Simulation summary

Within r2SCAN meta-GGA, an O atom (neighbours In at 2.14 Å (which has 3 O), In at 2.18 Å (5 O), In at 2.19 Å (6 O), In at 2.39 Å (6 O); 2.81 Å from the defect) at an O vacancy holding one H (charge 0; as H on metal; the missing O was bonded to 2 In and 2 Ga; nearest metals Ga at 1.9 Å, Ga at 2.1 Å, In at 2.2 Å, In at 2.6 Å and Ga at 3.4 Å) in amorphous indium gallium oxide with an atomic In:Ga ratio of 2:1 (remark: not checked against measurements; a learned potential made the glass; the structure isn't a minimum in HSE06; it may ionize in a larger cell; this form is never the stable one in HSE06) is found to have a ¹⁷O isotropic hyperfine coupling constant of -91.0 MHz, a principal value of A(¹⁷O) with the smallest magnitude of -77.0 MHz, an intermediate-magnitude principal value of the ¹⁷O hyperfine tensor of -77.0 MHz and a principal ¹⁷O HFCC (largest in magnitude) of -120 MHz.